Computed values

glassy CH (atomic ratio C:H = 51:49, 2.168 g/cc) / r2SCAN+rVV10 (remark: a learned potential made the glass; the glass is under strong stress) / average Z*(C): -0.02 e / average Z*(H): 0.02 e
amorphous Ge50Pb50 oxide / r2SCAN+rVV10 (remark: a learned potential made the glass) / average Z*(Ge): 3.42 e / average Z*(O): -2.11 e / average Z*(Pb): 2.92 e
glassy S$_{0.58}$As$_{0.37}$Ag$_{0.05}$ / r2SCAN+rVV10 (remark: a learned potential made the glass) / average Z*(Ag): 0.98 e / average Z*(As): 2.00 e / average Z*(S): -1.36 e
glassy hafnium magnesium oxynitride (Hf$_{0.84}$Mg$_{0.16}$O$_{1.315}$N$_{0.35}$) / r2SCAN+rVV10 (remark: a learned potential made the glass) / average Z*(Hf): 4.84 e / average Z*(Mg): 2.17 e / average Z*(N): -3.10 e / average Z*(O): -2.53 e
glassy Ti$_{0.5}$Al$_{0.2}$Te$_{0.3}$O$_x$ / r2SCAN+rVV10 (remark: a learned potential made the glass) / average Z*(Al): 3.22 e / average Z*(O): -2.32 e / average Z*(Te): 4.44 e / average Z*(Ti): 4.87 e
glassy Ge$_{0.34}$As$_{0.3}$Te$_{0.22}$Se$_{0.14}$ / r2SCAN+rVV10 (remark: a learned potential made the glass) / average Z*(As): -0.18 e / average Z*(Ge): 1.88 e / average Z*(Se): -2.09 e / average Z*(Te): -1.34 e
glassy Ti$_{0.68}$La$_{0.32}$O$_x$ / r2SCAN+rVV10 (remark: a learned potential made the glass) / average Z*(La): 4.45 e / average Z*(O): -2.59 e / average Z*(Ti): 4.90 e
glassy niobium-oxygen (28.6 at.% Nb and 71.4 at.% O) / r2SCAN+rVV10 (remark: a learned potential made the glass; the cells have voids) / average Z*(Nb): 6.33 e / average Z*(O): -2.53 e
amorphous Hf91Te9 oxide / r2SCAN+rVV10 (remark: a learned potential made the glass) / average Z*(Hf): 4.97 e / average Z*(O): -2.45 e / average Z*(Te): 4.20 e
glassy La$_{0.66}$Si$_{0.19}$Zr$_{0.15}$O$_x$ / r2SCAN+rVV10 (remark: a learned potential made the glass) / average Z*(La): 4.07 e / average Z*(O): -2.39 e / average Z*(Si): 3.13 e / average Z*(Zr): 4.77 e
amorphous Si66B27Ba7 oxynitride with 19% N / r2SCAN+rVV10 (remark: a learned potential made the glass) / average Z*(B): 2.06 e / average Z*(Ba): 2.56 e / average Z*(N): -1.95 e / average Z*(O): -1.70 e / average Z*(Si): 3.21 e
glassy BCNH (atomic ratio B:C:N:H = 20:12:18:50, 1.810 g/cc) / r2SCAN+rVV10 (remark: a learned potential made the glass; the glass is under strong stress) / average Z*(B): 1.65 e / average Z*(C): -0.38 e / average Z*(H): 0.04 e / average Z*(N): -1.70 e
glassy hafnium aluminum silicon zirconium oxynitride (Hf$_{0.76}$Al$_{0.14}$Si$_{0.05}$Zr$_{0.05}$O$_{1.11}$N$_{0.547}$) / r2SCAN+rVV10 (remark: a learned potential made the glass) / average Z*(Al): 3.09 e / average Z*(Hf): 4.86 e / average Z*(N): -3.12 e / average Z*(O): -2.57 e / average Z*(Si): 3.62 e / average Z*(Zr): 4.94 e
glassy Al$_{0.82}$Ti$_{0.13}$Ta$_{0.05}$O$_x$ / r2SCAN+rVV10 (remark: a learned potential made the glass) / average Z*(Al): 2.91 e / average Z*(O): -1.98 e / average Z*(Ta): 5.26 e / average Z*(Ti): 4.24 e
glassy As$_{0.42}$Te$_{0.4}$Ge$_{0.18}$ / r2SCAN+rVV10 (remark: a learned potential made the glass) / average Z*(As): 0.14 e / average Z*(Ge): 1.91 e / average Z*(Te): -1.03 e
glassy Hf$_{0.57}$Si$_{0.35}$Sr$_{0.08}$O$_x$ / r2SCAN+rVV10 (remark: a learned potential made the glass) / average Z*(Hf): 4.70 e / average Z*(O): -2.14 e / average Z*(Si): 3.48 e / average Z*(Sr): 2.62 e